{"compound": "CdZn2S3", "space_group": "P3m1", "method": "PBE0@PBE", "calculated direct band gap [eV]": 3.307}
{"compound": "MgPd2As", "space_group": "Fm-3m", "system": "using the MgPd2Sb cell parameters", "method": "DFT-LDA", "electronic density of states near the Fermi level (within about 0.2 eV) [states/eV per atom]": 0.379, "mean carrier speed at the Fermi energy [10⁵ m/s]": 5.578}